Ra3In2O5F2 (space group I4/mmm) by r2SCAN meta-GGA => conduction-band density-of-states effective mass 0.31 m_e, effective density of states at the conduction band edge at 300 K 4.4e+18 per cm³, energy separation between the two lowest conduction bands 1.28 eV, m_h* 0.86 m_e, valence band DOS mass 2.5 m_e, effective valence band density of states (300 K) 1e+20 per cm³
Sc4GeBiSe2 (space group P2/m) by r2SCAN meta-GGA => Sc 3d orbital occupancy per atom 1.8, DOS-weighted average of E − E_F over occupied Sc 3d states -2.76 eV, Ge 4s orbital occupancy per atom 1.5, DOS-weighted average of E − E_F over occupied Ge 4s states -8.64 eV, Ge 4p orbital occupancy per atom 3.4, DOS-weighted average of E − E_F over occupied Ge 4p states -2.14 eV
WO3 (tungsten trioxide) (space group Pbcm) by r2SCAN meta-GGA => elastic modulus c44 73.4 GPa, elastic modulus c55 66.2 GPa, elastic modulus c66 56.4 GPa
Ca2Rh4ZnSn3 (space group P-4m2) by r2SCAN meta-GGA => reflectance at 450 nm 52 %, reflectance at 550 nm 58 %, reflectance at 633 nm 60 %, reflectance at 650 nm 61 %
Y3ReO8 (space group P21/c) by r²SCAN shifted to the HSE06 gap => direct absorption onset at α = 1 μm⁻¹ 3.14 eV, calculated onset–gap separation (E_onset − E_gap) 0.12 eV, direct absorption onset at α = 10 μm⁻¹ 3.40 eV, linear absorption coefficient (direct transitions, 589 nm) 0.00 per μm, theoretical maximum power conversion efficiency of a 0.5 μm thick solar cell from direct absorption 3.0 %
Mg3Ni4Sn2 (space group P-3m1) by r2SCAN meta-GGA => unscreened intraband plasma energy 5.06 eV, lowest unscreened intraband plasma energy over electric-field directions 3.65 eV, lowest plasmon frequency 14.97 eV, solar energy absorption of an opaque layer 43 %, visible transmittance T_vis at a film thickness of 10 nm 29 %, hyperbolic window width 0.00 eV
C10H7F3O3 (space group P-1) by r²SCAN with spin–orbit coupling => valence-band spin splitting 0.00 meV, valence-band spin-splitting constant 0.00 eV Å, conduction-band spin splitting Δ_c 0.00 meV, spin-splitting coefficient α_CB 0.00 eV Å
InLuO3 (space group P6_3cm) by r²SCAN with spin–orbit coupling => valence-band spin splitting 0.00 meV, conduction-band spin splitting Δ_c 0.00 meV
Bi2AlY5 (space group Pbam) by r²SCAN+rVV10 => ħω_p 1.75 eV, v_F,rms 2.62 ×10⁵ m/s, ρλ 45.5 ×10⁻¹⁶ Ω m², minimum unscreened plasma frequency 1.20 eV, maximum plasma frequency 2.16 eV, ρ × λ (best axis) 31.5 ×10⁻¹⁶ Ω m²
Bi5La4Sr (space group Immm) by r²SCAN+rVV10 => Sr 4d partial density of states at the Fermi level per eV per Sr atom 0.21, La 5d partial density of states at the Fermi level per eV per La atom 0.18, La 4f partial density of states at the Fermi level per eV per La atom 0.097, Bi 6s partial density of states at the Fermi level per eV per Bi atom 0.002, Bi 6p partial density of states at the Fermi level per eV per Bi atom 0.63
Rh2NiMg (space group I-4m2) by r2SCAN meta-GGA => enthalpy of formation -0.1 eV atom⁻¹
PbFCl-type calcium hydride chloride by r²SCAN with spin–orbit coupling => electronic band gap at the r2SCAN+SOC level 4.25 eV
AlIr4Ca2Ge3 (space group P-4m2) by r2SCAN meta-GGA => enthalpy of formation -0.8 eV atom⁻¹
LaRh4B4 (space group P42/n) by r2SCAN meta-GGA => interband ε_2 at 0.5 eV 52, interband ε_2 at 0.75 eV 33, interband ε_2 at 1 eV 25, interband ε_2 at 1.25 eV 21, interband ε_2 at 1.5 eV 22, interband ε_2 at 2 eV 23
Sc4PS3 (space group I4/mmm) by r2SCAN meta-GGA => compression modulus 104 GPa
Cu5ZnGe (space group Cmmm) by r2SCAN meta-GGA => ⟨V_Bader⟩(Cu) 12.6 Å³, ⟨V_Bader⟩(Zn) 13.0 Å³, ⟨V_Bader⟩(Ge) 16.4 Å³